{"formula": "clean (110) surface of GaAs", "case": "reaction AsH3(g) → AsH2* + H* (dissociative adsorption; AsH2 goes to the In atom and H to the As atom) at two bonded surface atoms (bare In and bare As), A = 1.35 nm² per surface cell", "xc": "RPBE//r2SCAN+rVV10", "remark": "not checked against measurements", "adsorption energy before reaction (negative if bound) [eV]": -0.06, "E(product) − E(separated reactants) [eV]": -0.14}
{"formula": "α-cristobalite SiO2(101) surface with 4.9 single silanol groups/nm²", "case": "reaction Ta-O-H* + GaMe3 → Ta-O-GaMe2* + CH4 (next cycle's ligand exchange; following O-H* + TaCl5 → O-TaCl4* + HCl and then O-TaCl4* + H2O → O-TaCl3(OH)* + HCl and then O-TaCl3(OH)* + H2O → O-TaCl2(OH)2* + HCl and then O-TaCl2(OH)2* + H2O → O-TaCl(OH)3* + HCl and then O-TaCl(OH)3* + H2O → O-Ta(OH)4* + HCl; the grafted Ta is bonded to one O and one OH of the surface), in-plane supercell area of 1.63 nm²", "xc": "HSE06-D3(BJ)//r2SCAN+rVV10", "remark": "not checked against measurements", "reactant adsorption energy (negative if bound) [eV]": -0.98, "reaction energy ΔE at the best site sampled, with reactants and products at infinite separation [eV]": -1.87}